Ge2SbAsTe5 [P3m1, #156], neutral antisite arsenic on the germanium sublattice (site 2 of 2), 36-atom cell, from the pure elements
functional: LDA
remark: doubtful: it includes the strain energy of another functional's geometry
formation enthalpy: 0.60 eV

IrSi2 [Fm-3m], neutral N interstitial, 48-atom cell, Si-rich
functional: PET-OMat-S (machine-learned potential)
formation enthalpy: 1.45 eV

GeSi8C3 [Cm, #8], neutral carbon vacancy (site 2 of 3), 36-atom cell, from the pure elements
functional: PET-OMat-S (machine-learned potential)
formation enthalpy: 0.99 eV

Ti3Co3Ge2Si [P3, #143], neutral germanium vacancy (next to 3 Co and 6 Ti), 27-atom cell, from the pure elements
functional: MACE-MPA-0 (machine-learned potential)
formation enthalpy: 3.09 eV

Co3NiSi8 [C2/m, #12], neutral cobalt vacancy (site 1 of 2), 36-atom cell, from the pure elements
functional: LDA
remark: doubtful: it includes the strain energy of another functional's geometry
formation enthalpy: 2.87 eV

ordered Ge0.75Si0.25 [P63mc, #186], neutral germanium vacancy (next to 1 Ge and 3 Si), 32-atom cell, Ge-rich
functional: PET-OMat-S (machine-learned potential)
formation enthalpy: 2.44 eV

Cs2Rb2Cl3Br [Pmm2], neutral Cl-on-Br antisite, under +0.8% of biaxial strain in the (100) plane ({110} on the underlying tetragonal axes), 32-atom cell, from the pure elements
functional: MACE-MPA-0+D3(BJ) (machine-learned potential)
formation enthalpy: -0.27 eV

Hf2TiVO8 [P2/m], neutral O vacancy (next to 2 Hf and 1 V), 24-atom cell, from the pure elements
functional: PBEsol
formation enthalpy: 5.56 eV